DFT results

Sr2Mg17 (#194) by DFT (r2SCAN) => stiffness matrix element C11 68.4 GPa, stiffness matrix element C12 20.2 GPa, stiffness matrix element C13 13.1 GPa, stiffness matrix element C33 77.0 GPa, stiffness matrix element C44 20.0 GPa
La4Al (#12) by DFT (r2SCAN) => stiffness matrix element C46 2.5 GPa
CrCo2Ni6 (#69) by DFT (r2SCAN) => stiffness matrix element C11 272 GPa, stiffness matrix element C12 170 GPa, stiffness matrix element C13 149 GPa, stiffness matrix element C22 280 GPa, stiffness matrix element C23 148 GPa, stiffness matrix element C33 300 GPa
beta-CsBiS2 by r²SCAN+rVV10 => stiffness matrix element C44 15.0 GPa, stiffness matrix element C55 7.6 GPa, stiffness matrix element C66 8.9 GPa, stiffness matrix element C15 -1.4 GPa, stiffness matrix element C25 1.2 GPa, stiffness matrix element C35 3.6 GPa
RbPbLaCl6 (P-31c) by r²SCAN+rVV10 => stiffness matrix element C11 29.5 GPa, stiffness matrix element C12 20.8 GPa, stiffness matrix element C13 11.5 GPa, stiffness matrix element C33 12.5 GPa, stiffness matrix element C44 5.8 GPa, stiffness matrix element C15 2.7 GPa
Mn2Ti3O8 (#12) by r²SCAN+U => stiffness matrix element C11 226 GPa, stiffness matrix element C12 78.3 GPa, stiffness matrix element C13 116 GPa, stiffness matrix element C22 306 GPa, stiffness matrix element C23 128 GPa, stiffness matrix element C33 252 GPa
Mg4Cu2In5 (#10) by DFT (r2SCAN) => stiffness matrix element C46 0.5 GPa
Pd2SbO6 (#136) by DFT (r2SCAN) => stiffness matrix element C11 237 GPa, stiffness matrix element C12 188 GPa, stiffness matrix element C13 169 GPa, stiffness matrix element C33 440 GPa, stiffness matrix element C44 85.5 GPa, stiffness matrix element C66 166 GPa